DFT results

Crystal; Symmetry; System; Method; Result; observed
SnSi2CGe2; P3m1; at 2 GPa; rev-vdW-DF2; "unit-cell edge length a 3.186 Å; cell parameter along the c axis 12.21 Å; crystal density 5.136 g cm⁻³; average nearest-neighbor distance ⟨dNN⟩ 2.230 Å; minimum first-shell distance around Si 1.892 Å; largest Si–ligand distance in the first coordination shell 2.431 Å"; -
GaLaO3; I4/mcm; under 9 GPa pressure; DFT-PBE; "unit-cell edge length a 5.430 Å; cell parameter along the c axis 7.830 Å; crystal density 7.383 g cm⁻³; average nearest-neighbor distance ⟨dNN⟩ 2.062 Å; mean La-site bond distance (CN = 4) 2.465 Å"; GaLaO3 (perovskite, Pnma) at ambient pressure: density = 7.208 g/cm³ (from unit-cell volume)
CoMo2; Fm-3m; -; DFT-PBEsol; "unit-cell edge length a 5.668 Å; crystal density 9.151 g cm⁻³; average nearest-neighbor distance ⟨dNN⟩ 2.454 Å"; -
CoCuSb6; Pmn2_1; +3% [010] uniaxial strain; PBE+D3(BJ); "unit-cell edge length a 4.012 Å; unit cell dimension b 8.482 Å; cell parameter along the c axis 10.61 Å; crystal density 7.851 g cm⁻³; average nearest-neighbor distance ⟨dNN⟩ 2.642 Å; minimum first-shell distance around Co 2.591 Å"; -
YSc3AlInN6; Pmm2; +1.6% uniaxial strain along [100]; DFT-PBEsol; "unit-cell edge length a 3.245 Å; unit cell dimension b 4.553 Å; cell parameter along the c axis 9.510 Å; crystal density 5.314 g cm⁻³; average nearest-neighbor distance ⟨dNN⟩ 2.235 Å; minimum first-shell distance around N 2.158 Å"; -
FeMn2Ni3; Pmmm; -; DFT-PBEsol; "unit-cell edge length a 2.434 Å; unit cell dimension b 3.562 Å; cell parameter along the c axis 7.314 Å; crystal density 8.953 g cm⁻³; average nearest-neighbor distance ⟨dNN⟩ 2.420 Å; minimum first-shell distance around Fe 2.434 Å"; -
Sn5Si3; P3m1; +0.75% biaxial strain in the (0001) plane; DFT-PBEsol; "unit-cell edge length a 4.329 Å; cell parameter along the c axis 14.22 Å; crystal density 4.878 g cm⁻³; average nearest-neighbor distance ⟨dNN⟩ 2.592 Å; minimum first-shell distance around Sn 2.608 Å; largest Sn–ligand distance in the first coordination shell 2.825 Å"; -
Pb4S3SnTe2; I4mm; under biaxial strain of -1.5% in the (001) plane; DFT (LDA); "unit-cell edge length a 4.236 Å; cell parameter along the c axis 30.40 Å; crystal density 7.906 g cm⁻³; average nearest-neighbor distance ⟨dNN⟩ 2.872 Å; minimum first-shell distance around Pb 2.810 Å; largest Pb–ligand distance in the first coordination shell 3.489 Å"; -